KCuZrSe3 (space group Cmcm), Cu on K's site, in the growth that favours it most | r²SCAN with HSE06 band edges | midgap formation energy: 0.51 eV